Computed values

compound, space group, functional, result
C18H14BrNO2S, P-1, r²SCAN+rVV10, minimum carbon–hydrogen bond distance d_min 1.08 Å; minimum carbon–oxygen bond distance d_min 1.21 Å; minimum carbon–nitrogen bond distance d_min 1.33 Å; nearest-neighbour spacing d(C–C) 1.39 Å; minimum nitrogen–sulfur bond distance d_min 1.64 Å; minimum carbon–bromine bond distance d_min 1.90 Å
La7Co2In2, Cmmm, r²SCAN, minimum lanthanum–cobalt bond distance d_min 2.71 Å; nearest-neighbour spacing d(In–In) 2.80 Å
LaPuNIBr2, C2/m, r²SCAN+rVV10, minimum plutonium–nitrogen bond distance d_min 2.25 Å; minimum lanthanum–nitrogen bond distance d_min 2.49 Å; minimum plutonium–bromine bond distance d_min 2.98 Å; minimum lanthanum–iodine bond distance d_min 3.34 Å
V2O3F, Amm2, r²SCAN+U, minimum vanadium–oxygen bond distance d_min 1.73 Å; minimum vanadium–fluorine bond distance d_min 1.98 Å
Ca3SnBr8, R-3m, r²SCAN+rVV10, minimum calcium–bromine bond distance d_min 2.90 Å; minimum tin–bromine bond distance d_min 2.98 Å
Mn7GeN2, P4/mmm, r²SCAN, minimum manganese–nitrogen bond distance d_min 1.96 Å; nearest-neighbour spacing d(Mn–Mn) 2.79 Å; minimum manganese–germanium bond distance d_min 2.82 Å
KMgScTe3, P21/m, r²SCAN+rVV10, minimum magnesium–tellurium bond distance d_min 2.70 Å; minimum scandium–tellurium bond distance d_min 2.86 Å; minimum potassium–tellurium bond distance d_min 3.48 Å
BaPdPtIn2, P4/nmm, r²SCAN, minimum palladium–indium bond distance d_min 2.71 Å; minimum platinum–indium bond distance d_min 2.72 Å; minimum barium–palladium bond distance d_min 3.50 Å
Ca4AuSnN2, Amm2, r²SCAN, minimum calcium–nitrogen bond distance d_min 2.38 Å; minimum gold–tin bond distance d_min 2.73 Å
Rb4NaNp3S8, R-3m, r²SCAN+rVV10, minimum neptunium–sulfur bond distance d_min 2.74 Å; minimum sodium–sulfur bond distance d_min 2.90 Å; minimum rubidium–sulfur bond distance d_min 3.24 Å
C11H17N5S2, P-1, r²SCAN+rVV10, minimum carbon–hydrogen bond distance d_min 1.08 Å; minimum carbon–nitrogen bond distance d_min 1.16 Å; nearest-neighbour spacing d(N–N) 1.33 Å; minimum nitrogen–sulfur bond distance d_min 1.64 Å; minimum carbon–sulfur bond distance d_min 1.77 Å
CoIr2, P-3m1, r²SCAN, minimum cobalt–iridium bond distance d_min 2.58 Å
Li2AgMnCl6, P1, r²SCAN+U, minimum manganese–chlorine bond distance d_min 2.42 Å; minimum lithium–chlorine bond distance d_min 2.46 Å; minimum silver–chlorine bond distance d_min 2.52 Å
Se2Cl2, P21/c, r²SCAN+rVV10, nearest-neighbour spacing d(Se–Se) 2.22 Å; minimum selenium–chlorine bond distance d_min 2.25 Å
Pd4Au3Sb, I4/mmm, r²SCAN, minimum palladium–gold bond distance d_min 2.78 Å; minimum palladium–antimony bond distance d_min 2.78 Å
Li3LaSm2Se6, C2/m, r²SCAN, minimum lithium–selenium bond distance d_min 2.81 Å; minimum samarium–selenium bond distance d_min 2.92 Å; minimum lanthanum–selenium bond distance d_min 2.99 Å
Sr5Ga2Sn, I4/mcm, r²SCAN, nearest-neighbour spacing d(Ga–Ga) 2.49 Å; minimum strontium–gallium bond distance d_min 3.36 Å; minimum strontium–tin bond distance d_min 3.57 Å
SrLa3Ir8, R3m, r²SCAN, nearest-neighbour spacing d(Ir–Ir) 2.71 Å; minimum lanthanum–iridium bond distance d_min 3.17 Å; minimum strontium–iridium bond distance d_min 3.19 Å
CuMnSbS4, Imma, r²SCAN, minimum copper–sulfur bond distance d_min 2.28 Å; minimum manganese–sulfur bond distance d_min 2.47 Å; minimum antimony–sulfur bond distance d_min 2.59 Å
Mg4ZrNb3N8, R-3m, r²SCAN, minimum niobium–nitrogen bond distance d_min 2.17 Å; minimum magnesium–nitrogen bond distance d_min 2.20 Å; minimum zirconium–nitrogen bond distance d_min 2.20 Å
Rb8As2Se, Immm, r²SCAN+rVV10, minimum rubidium–selenium bond distance d_min 3.43 Å; nearest-neighbour spacing d(Rb–Rb) 3.51 Å; minimum rubidium–arsenic bond distance d_min 3.53 Å
RbCd2PuCl8, P-1, r²SCAN+rVV10, minimum cadmium–chlorine bond distance d_min 2.53 Å; minimum plutonium–chlorine bond distance d_min 2.71 Å; minimum rubidium–chlorine bond distance d_min 3.16 Å
KAtBr4, I4/mcm, r²SCAN+rVV10, minimum astatine–bromine bond distance d_min 2.75 Å; minimum potassium–bromine bond distance d_min 3.32 Å
CdSb2H4F16, P-1, r²SCAN+rVV10, minimum hydrogen–fluorine bond distance d_min 0.96 Å; minimum antimony–fluorine bond distance d_min 1.86 Å; minimum cadmium–fluorine bond distance d_min 2.20 Å